Calculated properties

Calculations on the Bi–Si exchange defect in sillenite-type Bi₁₂O₂₀Si (charge: 0) with r²SCAN yield a defect formation energy E_form of a closely spaced antisite pair of 1.86 eV.